DFT results

An N atom (in C6H18N3Ti; bonded to 2 C and Ti; one of 2 alike) of the adsorbed product of the step Ti(NMe2)4 → Ti(NMe2)3* + NMe2* on adsorbate-free Ni(111) (coverage = 1.20/nm2) was studied in r2SCAN ΔSCF on r2SCAN+rVV10 geometries (remark: not checked against measurements; the product may have lower forms; the hole is probably overscreened in this small cell), where its N 1s BE shift vs. N bonded to 2 C and Ti in Ti(NMe2)4(g) (adsorbate-free surface WF added) equals -0.03 eV and its final-state (screening) part of the N 1s shift (relative to N bonded to 2 C and Ti in gaseous Ti(NMe2)4, after adding the adsorbate-free surface's work function) equals -1.86 eV.
Within PBEsol ΔSCF on r2SCAN+rVV10 geometries, an N atom (in C12H29N3Ta; bonded to 2 C and Ta; one of 2 alike) of reacted Ta(NtBu)(NEt2)3 (split into C12H29N3Ta (on O and Zr) and C4H10N (on Zr)) on bare monoclinic ZrO2(-111) (coverage 0.56 per nm²) (remark: not checked against measurements; other products may be lower) is found to have a N 1s core-level shift relative to N bonded to 2 C and Ta in gas-phase Ta(NtBu)(NEt2)3 of 0.61 eV.
An N atom (in C16H40N4Ta; bonded to H, 2 C and Ta; donating an H bond to O) of reacted Ta(NtBu)(NEt2)3 (turned into C16H40N4Ta (with H from the slab, on O)) on hydroxylated monoclinic HfO2(-111), with 2.3 terminal OH and 2.3 bridging OH per nm² (coverage 0.57 per nm²) was studied in PBEsol ΔSCF on r2SCAN+rVV10 geometries (remark: not checked against measurements; other products may be lower), where its N 1s core-level shift relative to N bonded to 2 C and Ta in gas-phase Ta(NtBu)(NEt2)3 equals 1.48 eV.
Within PBEsol ΔSCF on r2SCAN+rVV10 geometries, an N atom (bonded to H and 2 Si, and to Ga of the surface) of intact adsorbed SiMe3(NHSiMe3) on clean GaAs(110) slab (coverage = 0.74/nm2) (remark: not checked against measurements) is found to have a N 1s binding energy shift referenced to N bonded to H and 2 Si in gaseous SiMe3(NHSiMe3) of 0.48 eV.